First-principles data

crystal	symmetry	case	theory	remark	E$_{f}$ [eV]
WMoTe4	P-6m2	neutral Li interstitial, 24-atom cell, from the pure elements	PET-OMat-S (machine-learned potential)	doubtful: it includes the strain energy of another functional's geometry	-0.19
rhombohedral ordered PbS$_{0.75}$Se$_{0.25}$	R-3m	neutral Se-on-S antisite (Se$_{S}$) (site 1 of 2), 32-site supercell, all Δμ = 0 relative to the elemental phases	PBEsol	-	0.06
orthorhombic PtZrSi	Pnma	neutral Zr vacancy defect (Vac$_{Zr}$), 24-site supercell, all Δμ = 0 relative to the elemental phases	RPBE	doubtful: it includes the strain energy of another functional's geometry	3.56
WTaSe3Te	P3m1	neutral Te vacancy, 24-atom cell, from the pure elements	vdW-DF-cx	doubtful: it includes the strain energy of another functional's geometry	1.80
tetragonal Al$_{6}$WNb	P4/mmm	neutral Nb vacancy defect (Vac$_{Nb}$), 32-site supercell, all Δμ = 0 relative to the elemental phases	optB88-vdW	doubtful: it includes the strain energy of another functional's geometry	1.89
B6P	R-3m	neutral B vacancy (next to 6 B), 28-atom cell, P-rich	PBE+D3(BJ)	doubtful: it includes the strain energy of another functional's geometry	4.74
tetragonal Sn$_{4}$Ag$_{2}$HfCa	P4/mmm	neutral Ca-on-Sn antisite (Ca$_{Sn}$), 32-site supercell, all Δμ = 0 relative to the elemental phases	PET-OMAD-S (machine-learned potential)	-	-0.18
rhombohedral Al$_{2}$GaInO$_{6}$	R3	neutral In-on-Al antisite (In$_{Al}$) (site 1 of 2), 40-site supercell, all Δμ = 0 relative to the elemental phases	PBE	-	4.30
HfGe5N8	I-4	neutral N vacancy (next to 3 Ge), 28-atom cell, from the pure elements	PBEsol	-	2.49
trigonal ordered Ga$_{0.5}$Al$_{0.5}$Sb	P3m1	neutral Sb-on-Ga antisite (Sb$_{Ga}$) (site 2 of 3), 36-site supercell, all Δμ = 0 relative to the elemental phases	PBEsol	-	1.54
covellite CuS	P63/mmc	neutral S vacancy (4-fold site), 36-atom cell, S-rich	LDA	doubtful: it includes the strain energy of another functional's geometry	3.04
TiTaNbC3	I4mm	neutral C vacancy (next to 1 Nb, 1 Ta and 4 Ti), 30-atom cell, from the pure elements	PET-OMat-S (machine-learned potential)	-	0.45
YAuCu4	F-43m	neutral Y vacancy, 24-atom cell, from the pure elements	PBE	-	3.51
trigonal MoTaS$_{3}$Se	P3m1	neutral Se-on-Mo antisite (Se$_{Mo}$), 24-site supercell, all Δμ = 0 relative to the elemental phases	PET-OMat-S (machine-learned potential)	doubtful: it includes the strain energy of another functional's geometry	5.46
MoS$_{2}$	-	neutral S vacancy defect (Vac$_{S}$) in a sheet, S-rich, in-plane ε$_{xx}$ = ε$_{yy}$ = +1.2%, 36 atoms per cell	LDA	doubtful: it includes the strain energy of another functional's geometry	3.32
trigonal TiHf$_{2}$C$_{3}$	P-3m1	neutral Ti vacancy defect (Vac$_{Ti}$), 24-site supercell, all Δμ = 0 relative to the elemental phases	PBE	doubtful: it includes the strain energy of another functional's geometry	8.90